formula  system  theory  remark  result
amorphous In-Ga-Zn oxide (In:Ga:Zn = 1:3:6)  O atom (bonded to 2 Ga and 2 Zn; 2.66 Å from the defect) at an O vacancy holding one H (charge -1; as H on metal; the missing O was bonded to 1 In, 1 Ga and 2 Zn; nearest metals Ga at 1.9 Å, Zn at 2.0 Å, Zn at 2.3 Å, In at 2.9 Å and Zn at 3.5 Å)  HSE06 on r²SCAN geometries  such values missed their lab check; a learned potential made the glass; it may ionize in a larger cell; metals trap two of the electrons, and in HSE06 such forms are almost never as stable as charge +1  ¹⁷O NMR quadrupolar coupling parameter C_Q -3.17 MHz
a-In–Ga–Zn–O with cation ratio In:Ga:Zn = 2:1:1  O atom (of a hydroxyl; neighbours Zn at 1.92 Å (which has 4 O), In at 2.28 Å (6 O), In at 2.33 Å (5 O); H at 0.991 Å; 0.99 Å from the defect) at interstitial H (charge -1; as a hydroxyl; nearest metals Zn at 2.4 Å, Zn at 2.5 Å, In at 2.6 Å, In at 2.8 Å and In at 3.0 Å)  LAK on r²SCAN geometries  such values missed their lab check; a learned potential made the glass; metals trap two of the electrons, and in HSE06 such forms are almost never as stable as charge +1  ¹⁷O NMR quadrupolar coupling parameter C_Q -4.48 MHz; asymmetry ηQ of the quadrupole coupling tensor 0.68
a-In–Ga–Zn–O with cation ratio In:Ga:Zn = 5:1:6  O atom (bonded to 1 In and 3 Zn; 3.38 Å from the defect) at an O vacancy (charge 0; the missing O was bonded to 2 In, 1 Ga and 1 Zn; nearest metals Ga at 1.6 Å, In at 1.8 Å, Zn at 2.3 Å, In at 2.7 Å and In at 3.5 Å)  r2SCAN  such values missed their lab check; a learned potential made the glass; the sign means little, as η is near 1  ¹⁷O NMR quadrupolar coupling parameter C_Q 1.13 MHz; asymmetry ηQ of the quadrupole coupling tensor 0.96
a-In–Ga–Zn–O with cation ratio In:Ga:Zn = 1:3:2  O atom (bonded to 3 Ga and 1 Zn at 1.86 to 2.38 Å), defect-free, melt-quenched sample 3  r²SCAN with semicore states  such values missed their lab check; a learned potential made the glass  ¹⁷O NMR quadrupolar coupling parameter C_Q 3.33 MHz
a-In–Ga–Zn–O with cation ratio In:Ga:Zn = 2:1:2  O atom (bonded to 2 Ga and 2 Zn; 3.40 Å from the defect) at interstitial H (charge -1; as H on metal; nearest metals Zn at 1.8 Å, In at 1.8 Å, Zn at 3.0 Å, Ga at 3.0 Å and In at 3.0 Å)  HSE06 on r²SCAN geometries  such values missed their lab check; a learned potential made the glass; usually not the lowest form at this charge; includes a lasting rearrangement of the glass  ¹⁷O NMR quadrupolar coupling parameter C_Q -3.22 MHz
low-density a-InGaZnO4 (ρ = 5.24 g/cm³)  O atom (neighbours Ga at 1.89 Å (which has 4 O), In at 2.05 Å (5 O), In at 2.09 Å (6 O); 3.39 Å from the defect) at interstitial H (charge -1; as H on metal; nearest metals Ga at 1.6 Å, Zn at 2.4 Å, Zn at 2.4 Å, Zn at 2.8 Å and In at 3.0 Å)  r2SCAN  such values missed their lab check; a learned potential made the glass; usually not the lowest form at this charge  ¹⁷O NMR quadrupolar coupling parameter C_Q 5.59 MHz; asymmetry ηQ of the quadrupole coupling tensor 0.39
a-In–Ga–Zn–O with cation ratio In:Ga:Zn = 4:2:3  O atom (bonded to 2 In, 1 Ga and 1 Zn at 1.87 to 2.38 Å), defect-free, melt-quenched sample 2  LAK on r²SCAN geometries  such values missed their lab check; a learned potential made the glass  ¹⁷O NMR quadrupolar coupling parameter C_Q -2.32 MHz
In-Zn-O in the amorphous phase (In:Zn at. ratio 1:1)  O atom (bonded to 1 In and 3 Zn at 1.94 to 2.17 Å), defect-free, melt-quenched sample 4  HSE06 on r²SCAN geometries  such values missed their lab check; a learned potential made the glass  ¹⁷O NMR quadrupolar coupling parameter C_Q 3.78 MHz
a-In–Ga–Zn–O with cation ratio In:Ga:Zn = 1:2:1  O atom (bonded to 1 In and 2 Ga; 2.70 Å from the defect) at an O vacancy holding one H (charge -1; as H on metal; the missing O was bonded to 3 In and 1 Ga; nearest metals Ga at 2.3 Å, In at 2.3 Å, In at 2.4 Å, In at 2.5 Å and Zn at 3.1 Å)  LAK on r²SCAN geometries  such values missed their lab check; a learned potential made the glass; it may ionize in a larger cell; metals trap two of the electrons, and in HSE06 such forms are almost never as stable as charge +1; includes a lasting rearrangement of the glass  ¹⁷O NMR quadrupolar coupling parameter C_Q 5.45 MHz
a-In–Ga–Zn–O with cation ratio In:Ga:Zn = 3:1:2  O atom (neighbours Ga at 1.84 Å (which has 5 O), In at 2.07 Å (4 O), In at 2.15 Å (6 O); 3.86 Å from the defect) at interstitial H (charge -1; as H on metal; nearest metals Zn at 1.7 Å, In at 1.9 Å, In at 2.8 Å, Zn at 3.0 Å and Zn at 3.2 Å)  r2SCAN  such values missed their lab check; a learned potential made the glass; usually not the lowest form at this charge; includes a lasting rearrangement of the glass  ¹⁷O NMR quadrupolar coupling parameter C_Q 4.85 MHz; asymmetry ηQ of the quadrupole coupling tensor 0.30
amorphous In-Ga-Zn oxide (In:Ga:Zn = 1:1:2)  O atom (bonded to 1 In and 2 Zn at 1.91 to 2.04 Å), defect-free, quenched sample 2  r²SCAN with semicore states  such values missed their lab check; a learned potential made the glass  ¹⁷O NMR quadrupolar coupling parameter C_Q -2.50 MHz
non-crystalline Ga2O3  O atom (bonded to 4 Ga; 3.38 Å from the defect) at interstitial H (charge -1; as a hydroxyl; nearest metals Ga at 2.4 Å, Ga at 2.4 Å, Ga at 2.5 Å, Ga at 2.8 Å and Ga at 3.2 Å)  HSE06 on r²SCAN geometries  such values missed their lab check; a learned potential made the glass; metals trap two of the electrons, and in HSE06 such forms are almost never as stable as charge +1; includes a lasting rearrangement of the glass  ¹⁷O NMR quadrupolar coupling parameter C_Q -3.07 MHz
amorphous In-Ga-Zn oxide (In:Ga:Zn = 4:1:1)  O atom (bonded to 2 In, 1 Ga and 1 Zn; 3.26 Å from the defect) at interstitial H (charge +1; as a hydroxyl; nearest metals In at 2.7 Å, Ga at 2.7 Å, In at 2.7 Å, In at 2.8 Å and In at 2.9 Å)  r2SCAN  such values missed their lab check; a learned potential made the glass  ¹⁷O NMR quadrupolar coupling parameter C_Q 1.82 MHz; asymmetry ηQ of the quadrupole coupling tensor 0.66
In-Zn-O in the amorphous phase (In:Zn at. ratio 1:5)  O atom (bonded to 5 Zn; 2.96 Å from the defect) at interstitial H (charge +1; as a hydroxyl; nearest metals Zn at 2.4 Å, Zn at 2.5 Å, Zn at 2.5 Å, Zn at 2.6 Å and Zn at 2.7 Å)  r2SCAN  such values missed their lab check; a learned potential made the glass; includes a lasting rearrangement of the glass  ¹⁷O NMR quadrupolar coupling parameter C_Q -1.80 MHz; asymmetry ηQ of the quadrupole coupling tensor 0.32
a-In–Ga–Zn–O with cation ratio In:Ga:Zn = 10:1:1  O atom (bonded to 4 In at 2.11 to 2.36 Å), defect-free, melt-quenched sample 4  HSE06 on r²SCAN geometries  such values missed their lab check; a learned potential made the glass  ¹⁷O NMR quadrupolar coupling parameter C_Q 2.75 MHz
a-In–Ga–Zn–O with cation ratio In:Ga:Zn = 2:2:1  O atom (bonded to 2 In and 1 Ga at 1.98 to 2.10 Å), defect-free, melt-quenched sample 2  r²SCAN with semicore states  such values missed their lab check; a learned potential made the glass  ¹⁷O NMR quadrupolar coupling parameter C_Q 5.70 MHz